Calculated properties

NbCl5* + H* → NbCl4* + HCl* on NbSi2(10-12) (Si termination, precovered with 9.8 H per nm²), periodic surface cell of 1.53 square nanometres | rev-vdW-DF2 (remark: the surface itself rearranges; the layer rearranges into a higher form than its reference, and a lower one may exist) | length of the breaking Nb-Cl bond in the transition state: 2.77 angstrom | Cl···H distance in the TS geometry (bond making): 1.57 angstrom | magnitude of the imaginary frequency at the transition state in the rigid-slab approximation: 848 cm^-1 | q_ads(TS), net Bader charge: -0.98 e | ZPE(TS) − ZPE(reactant state): -0.10 eV